Calculated properties

formula & case & method & remark & result \\
\hline
the intermediate in the aqueous oxidation of the Si-H bond of Si(OSiH3)(SiH3)(OH)-H (a cluster model of silicon with oxygen) by peracetic acid & 3 further explicit waters, etchant at 1 mol/L, multistep oxidation; at this point: adduct & B3LYP-D4/C-PCM & - & Si-H distance (bond to the leaving group) 1.489 Å \\
gaseous SiHF2I & name: difluoroiodosilane & ωB97X-D3(BJ) & - & Si-H distance 1.465 Å; Si-F distance (center to ligand) 1.585 Å; Si-I distance 2.388 Å; F-Si-F angle 108 degrees; F-Si-H angle 109 degrees; F-Si-I angle 109 degrees \\
gaseous SiH2Me⁻ & singlet, anion of: dihydrido(methyl)silicon & ωB97X-D3(BJ) & - & Si-H distance (center to ligand) 1.543 Å; Si-C distance 1.962 Å; C-Si-H angle 97 degrees; H-Si-H angle 95 degrees \\
third transition state in the aqueous oxidation of the Si-H bond of Si(GeH3)2(OH)-H (a cluster model of SiGe) by peracetic acid & 3 further explicit waters, etchant at 1 mol/L, multistep oxidation; at this point: H-O forms, Si-H breaks, O-O breaks and 3 H transfers & B3LYP-D4/C-PCM & - & Si-H distance (bond to the leaving group) 1.587 Å; magnitude of the imaginary frequency 591 cm-1 \\
the transition state of the gas-phase oxidative addition IrCl3 + SiH4 → IrH(SiH3)Cl3 & singlet path, step 2 of 2 & ωB97X-D3(BJ) & spin-contaminated & Si-H distance (bond that the reaction breaks) 1.90 Å; Si-H Mayer bond order (bond that the reaction breaks) 0.27; Ir-Si distance (bond that the reaction forms) 2.36 Å; Ir-Si Mayer bond order (bond that the reaction forms) 0.85; Ir-H distance (bond that the reaction forms) 1.60 Å; Ir-H Mayer bond order (bond that the reaction forms) 0.60 \\
transition state in the aqueous cleavage of the Si-H bond of Si(SiH3)3-H (a cluster model of silicon) by F⁻ & 3 further explicit waters, etchant at 1 mol/L, direct path with no adduct; at this point: Si-F forms, Si-H breaks and H transfer & B3LYP-D4/C-PCM & - & Si-H distance (bond to the leaving group) 2.386 Å; magnitude of the imaginary frequency 147 cm-1; Si-F distance (forming bond) 1.685 Å; angle between the forming bond and the bond to the leaving group 172 degrees \\
third transition state in the aqueous cleavage of the Si-H bond of Si(SiH3)(OH)2-H (a cluster model of silicon) by OH⁻ & 3 further explicit waters, etchant at 1 mol/L, associative path; at this point: H transfer & B3LYP-D4/C-PCM & - & Si-H distance (bond to the leaving group) 3.449 Å; magnitude of the imaginary frequency 976 cm-1 \\
the transition state of the gas-phase oxidative addition Co(CO)2(NO) + SiH2Cl2 → CoH(SiHCl2)(CO)2(NO) & singlet path & ωB97X-D3(BJ) & spin-contaminated & Si-H distance (breaking bond) 1.57 Å; Si-H Mayer bond order (breaking bond) 0.59; Co-Si distance (forming bond) 2.45 Å; Co-Si Mayer bond order (forming bond) 0.47; Co-H distance (forming bond) 1.62 Å; Co-H Mayer bond order (forming bond) 0.35 \\